r2SCAN predicts that monoclinic LuTh3Cr8Al6C6 [Cm] has a ρ of 7.22 g/cm^3, an energy relative to competing phases of 32 meV atom⁻¹, a cohesion energy of 5.19 eV atom⁻¹ and a DOS(E_F) of 0.27 per eV per atom. r2SCAN+rVV10 predicts that SrNbVO6 [P21/c] has a ρ of 4.43 g/cm^3, an energy relative to competing phases of 2 meV atom⁻¹ and a cohesion energy of 6.44 eV atom⁻¹. r2SCAN gives Li4Pt9H27 [P-3m1] a ρ of 8.23 g/cm^3, an energy relative to competing phases of 5 meV atom⁻¹, a cohesion energy of 3.20 eV atom⁻¹ and a DOS(E_F) of 0.11 per eV per atom. r2SCAN+U gives tetragonal nickel indium oxide NiInO3 [P4/mbm] a ρ of 7.25 g/cm^3, an energy relative to competing phases of 273 meV atom⁻¹ and a DOS(E_F) of 0.13 per eV per atom. r2SCAN+rVV10 predicts that Sr2TiSiO6 [Fm-3m] has a ρ of 5.39 g/cm^3, an energy relative to competing phases of 58 meV atom⁻¹ and a cohesion energy of 6.43 eV atom⁻¹. r2SCAN+U predicts that tetragonal perovskite KCrF3 has a ρ of 3.35 g/cm^3 and an energy relative to competing phases of 47 meV atom⁻¹. r2SCAN predicts that rhombohedral lanthanum oxide La3O4 [R-3m] has a ρ of 5.68 g/cm^3, an energy relative to competing phases of 71 meV atom⁻¹ and a cohesion energy of 6.74 eV atom⁻¹. r2SCAN+U+rVV10 gives Fe3TeI5 [Cm] a ρ of 5.14 g/cm^3 and an energy relative to competing phases of 125 meV atom⁻¹. r2SCAN gives rock-salt MnO [Fm-3m] a ρ of 5.48 g/cm^3, an energy relative to competing phases of 37 meV atom⁻¹ and a cohesion energy of 4.91 eV atom⁻¹. Experiment gives MnO (Fm-3m) a density of 5.4 g/cm³ (298 K) and a cohesive energy of 915.1 kJ/mol (enthalpy of atomisation at 298 K). r2SCAN gives tetragonal lanthanum manganese cobalt silicide LaMnCoSi2 [P4/nmm] a ρ of 5.92 g/cm^3, an energy relative to competing phases of -5 meV atom⁻¹, a cohesion energy of 4.89 eV atom⁻¹ and a DOS(E_F) of 0.51 per eV per atom. r2SCAN+rVV10 predicts that cubic copper zinc oxide Cu3ZnO4 [P-43n] has a ρ of 6.66 g/cm^3, an energy relative to competing phases of 48 meV atom⁻¹ and a cohesion energy of 4.15 eV atom⁻¹. r2SCAN+U gives orthorhombic indium aluminum titanium oxide InAl2TiO6 [Pna2_1] a ρ of 4.83 g/cm^3 and an energy relative to competing phases of 87 meV atom⁻¹.